| Crystal | Symmetry | observed | Theory | Result |
|---|---|---|---|---|
| CoSb | P6/mmm | CoSb (P63/mmc): density 8.8 g/cm³ | r²SCAN | theoretical density 8.83 g/cm^3; energy relative to competing phases 224 meV/atom; cohesive energy per atom 3.51 eV per atom; Fermi-level density of states 0.35 per eV per atom |
| CuTlSi₂As₄ | I4̄ | - | HSE06 | magnetic moment 0.00 μB/atom |